DFT results

TiPd2Zn in Fm-3m was studied in r2SCAN meta-GGA, where its CIE 1976 lightness equals 76, its CIE 1976 a* coordinate equals -2, its CIE 1976 b* coordinate equals 9 and its C* (CIELAB color) equals 9. Zn11Y in #141 was studied in r2SCAN meta-GGA, where its CIE 1976 lightness equals 86, its CIE 1976 a* coordinate equals -2, its CIE 1976 b* coordinate equals -2 and its C* (CIELAB color) equals 3.